Calculated properties

crystal	space group	case	functional	remark	result
orthorhombic GeSe	-	arsenic substitutional on germanium (As_Ge)	DD-RSH-CAM	-	shortest As–Se separation, defect charge +1 2.41 angstrom; off-center displacement of As (charge state +1) 0.29 angstrom; shortest As–Se separation, defect charge -1 2.44 angstrom; off-center displacement of As (charge state -1) 0.85 angstrom
wurtzite CdSe	P63mc	interstitial As	DD-RSH-CAM	this charge state isn't settled	shortest As–Se separation, defect charge +3 2.45 angstrom; shortest As–Cd separation, defect charge +1 2.47 angstrom; shortest As–Se separation, defect charge 0 2.38 angstrom; shortest As–Se separation, defect charge -1 2.38 angstrom
2H-MoSe₂	-	arsenic substitutional on molybdenum (As_Mo)	r2SCAN+rVV10	this charge state isn't settled	shortest As–Se separation, defect charge +1 2.49 angstrom; off-center displacement of As (charge state +1) 0.64 angstrom